DFT results

At the DFT-PBE level, Pt₂CuAl (space group Pmmm) (+1% biaxial strain in the (100) plane, {110} in the parent tetragonal cell) shows a lattice parameter a of 3.567 angstrom, a lattice parameter b of 3.949 angstrom and a c-axis lattice parameter of 4.038 angstrom.
At the DFT-PBE level, CaFI (space group P63/mmc) shows a lattice parameter a of 5.524 angstrom, a c-axis lattice parameter of 8.562 angstrom, a ρ_calc of 2.730 g/cm^3, an average nearest-neighbor distance of 2.490 angstrom and a minimum distance between any two atoms of 2.140 angstrom.